DFT results

Crystal & Space group & System & Method & Result \\
\hline
Al3As2Sb & I-4m2 & -4.5% biaxial strain in the (001) plane, other dimensions held & r²SCAN & average nearest-neighbor distance ⟨d$_{NN}$⟩ 2.433 Å; d$_{min}$(Al–first shell) 2.409 Å; maximum first-shell Al–neighbour separation r$_{max}$ 2.555 Å \\
Al1 Sc3 & I4/mmm, tetragonal & at the lattice parameters of Sc$_{3}$Ga & GGA-PBEsol & average nearest-neighbor distance ⟨d$_{NN}$⟩ 2.977 Å; mean Al-site bond distance (CN = 12) 3.066 Å \\
β1-Cu$_{3}$Al & - & +1.5% strain along [111], no Poisson relaxation & r²SCAN & average nearest-neighbor distance ⟨d$_{NN}$⟩ 2.508 Å; d$_{min}$(Cu–first shell) 2.508 Å; maximum first-shell Cu–neighbour separation r$_{max}$ 2.542 Å \\
Ge1 Mo1 Si3 V1 & Cm, monoclinic & (100) biaxial strain, ε$_{∥}$ = +4.5%, ε$_{⊥}$ = 0 & r²SCAN & average nearest-neighbor distance ⟨d$_{NN}$⟩ 2.597 Å; d$_{min}$(V–first shell) 2.623 Å; maximum first-shell V–neighbour separation r$_{max}$ 2.729 Å \\